DFT results

KInNb2B4O12 (space group Pc) by derived from HSE06, and from the study of self-trapping (r²SCAN, with the carrier's self-interaction removed) => computed band gap less the depth of the self-trapped hole's level 1.29 eV
divanadium pentoxide (space group C2/m) by derived from HSE06, and from the study of self-trapping (r²SCAN+rVV10, with the carrier's self-interaction removed) => computed band gap less the depth of the self-trapped hole's level 2.10 eV
Rb2SiBr4 (space group P2_1/m) by derived from HSE06, and from the study of self-trapping (r²SCAN, with the carrier's self-interaction removed) => computed band gap less the depth of the self-trapped hole's level 1.42 eV
Rb3Ba5TiNb2VO15(O2) (space group P1) by derived from HSE06, and from the study of self-trapping (r²SCAN, with the carrier's self-interaction removed) => computed band gap less the depth of the self-trapped hole's level 2.23 eV
ilmenite-type potassium metaantimonate by derived from HSE06, and from the study of self-trapping (r²SCAN+rVV10, with the carrier's self-interaction removed) => computed band gap less the depth of the self-trapped hole's level 1.95 eV
disodium sulfite (space group P-3) by derived from HSE06, and from the study of self-trapping (r²SCAN, with the carrier's self-interaction removed) => computed band gap less the depth of the self-trapped hole's level 3.36 eV
NaGaGeO4 (space group Pna2_1) by derived from HSE06, and from the study of self-trapping (r²SCAN, with the carrier's self-interaction removed) => computed band gap less the depth of the self-trapped hole's level 2.84 eV
RbLiO (space group Pnma) by derived from HSE06, and from the study of self-trapping (r²SCAN, with the carrier's self-interaction removed) => computed band gap less the depth of the self-trapped hole's level 2.25 eV